Calculations on Sr2PtH4 in I4/mmm with SevenNet-l3i5+D3(BJ) (machine-learned potential) yield a volume per atom of 14.1 Å³/atom.